Compound, Symmetry, Case, Theory, Remark, ∫(ρ↑ − ρ↓) dV over the atom's Voronoi cell [electrons]
diamond cubic elemental silicon, #227, "niobium interstitial defect (Nb(i)), charge +2, spin 3/2, about Td symmetry, nucleus: Nb with 10 Si at 2.49 to 2.79 Å, part of the defect and with the most spin", PBEsol on HSE06 geometries, sensitive to the k-mesh, 0.540